According to r2SCAN, the (02-21) face of L11 CuPt has a work function φ of 5.17 eV.
According to r2SCAN, the (101) surface of Co2Ni [Immm] has a work function φ of 4.99 eV.
At the r2SCAN level, the (10-10) face of Zr5Si3C [P6_3/mcm, hexagonal] shows a work function φ of 4.36 eV.
At the r2SCAN level, the (100) face of GaMo3Si5 [Fmm2, orthorhombic] shows a work function φ of 4.05 eV.
According to r2SCAN, the (105) face of Pt3Pd4Ni2 [I4/mmm, tetragonal] has a work function φ of 4.98 eV.
At the r2SCAN level, the (201) face of NiScSi [Pnma, orthorhombic] (spin polarization neglected) shows a work function φ of 3.76 eV.
At the r2SCAN level, the (110) face of half-Heusler IrZrAs shows a work function φ of 3.83 eV.
According to r2SCAN, the (001) surface of Ti2CN [I41/amd] has a work function φ of 3.42 eV.